hydroxylated monoclinic ZrO2(-111) surface (4.5 bridging OH/nm²), surface Zr atom (bonded to 7 O, and to N of the adsorbate; 1.1 Å below the adsorbate-free surface's top heavy atom) beside the adsorbed product of the step O-H* + O-Hf(C5H5)(NMe2)2* → (O)2Hf(C5H5)(NMe2)* + HNMe2 (earlier: HfCp(NMe2)3 binds at O-H and loses NMe2 as HNMe2), surface concentration Γ = 0.75 nm⁻² / HSE06 ΔSCF on r2SCAN+rVV10 geometries (remark: its lab check passed, but had no case like this; its calibration, in a metal, may not carry over; the product may have lower forms; less sure for a transition metal in a compound) / core-level Zr 3d5/2 binding energy (from the vacuum level of the adsorbate-free surface, calibrated to one measured line): 186.39 eV